| crystal | symmetry | system | method | mean distance to the nearest neighbour [Å] | mean distance from the Sn site to its 6 nearest neighbours [Å] |
|---|---|---|---|---|---|
| rhombohedral SnSe$_{2}$ | R$\bar{3}$m, no. 166 | at the lattice parameters of ZrSe$_{2}$ | r²SCAN+rVV10 | 2.702 | 2.702 |